First-principles data

compound; space group; system; functional; bulk modulus [GPa]
spinel Ga2CdO4; -; at 4 GPa; r2SCAN; 201
BiHfBa2O6; No. 12; -; SevenNet-l3i5 (machine-learned potential); 131
In2ZnCuY; No. 107; -; PET-OMat-S (machine-learned potential); 71
Ga3Zn4MnY2; No. 115; -; PBEsol; 87
VRuCoAl; P4mm; on the lattice of VRuCoGa; PBEsol; 220
SnRaF6; No. 148; -; PBEsol; 35
Ni2RuInC; No. 123; -; HSE06; 228
PbCdCl6; No. 148; -; r2SCAN; 25